compound  space group  case  theory  remark  result
Mg4RhAg  P4/mmm, No. 123  -  DFT (r2SCAN)  -  lattice parameter along the a axis 3.263 Å; c-axis lattice parameter 10.13 Å; mass density 4.744 g/cm³; average nearest-neighbor distance 2.761 Å; shortest Rh nearest-neighbour distance 2.693 Å; maximum first-shell bond length around rhodium 2.693 Å
InAl3P2Sb2  Cm  +1% biaxial strain in the (001) plane  SevenNet-0 (machine-learned potential)  without LO-TO splitting  maximum zone-center phonon frequency (no LO-TO splitting) 383 cm⁻¹
SrTiF6  R-3m, No. 166  (0001) biaxial strain, ε = -0.75%  DFT-PBEsol  -  total (electronic + ionic) dielectric constant 20.0
GdSc4  I4/mmm, No. 139  -  HISS  -  net magnetic moment μ 0.63 μB per atom
Mo2SSe2Te  Pm  +2% biaxial strain in the (001) plane, other dimensions held  HSE06+D3  -  theoretical bandgap 1.19 eV
KCd2BO3BrCl  R3, No. 146  -  MACE-MPA-0 (machine-learned potential)  without LO-TO splitting  maximum zone-center phonon frequency (no LO-TO splitting) 1190 cm⁻¹
Mg2CdZn3S6  P3m1, No. 156  -  MACE-MPA-0 (machine-learned potential)  -  formation enthalpy -0.79 eV per atom
ZrAlGa2  P4/mmm  on the lattice of ZrZnGa2  SevenNet-l3i5 (machine-learned potential)  -  minimum optical phonon frequency ω_min at the Γ point (imaginary modes negative) 84.77 cm⁻¹
Zr3Ir2PdAl3  P-62m, No. 189  -  DFT (LDA)  -  formation enthalpy -0.92 eV per atom
A15 Ti3Pt  -  shear strain of +3% between the [001] and [110] directions  hybrid DFT (HSE06)  -  minimum optical phonon frequency ω_min at the Γ point (imaginary modes negative) 116.0 cm⁻¹
K2CdSnS4  C2, No. 5  -  DFT (r2SCAN)  -  total (electronic + ionic) dielectric constant 8.7
LiZnSO4F  C2/c  -  BEEF-vdW  -  directionally averaged hole effective mass (harmonic mean) 1.664 m_e
CsNdS2  P63/mmc, No. 194  P = 3 GPa  DFT-PBEsol  -  relative volume change -6.168 %
L10 IrMn  P4/mmm, No. 123  uniaxial strain ∥ [001]: +2.25%  hybrid DFT (HSE06)  -  net magnetic moment μ 0.07 μB per atom
K2HgBr3Cl  Cm, No. 8  -  EV93  -  theoretical bandgap 2.40 eV
KSe  P63/mmc  -  Hartree-Fock  -  volume 39.2 Å^3/atom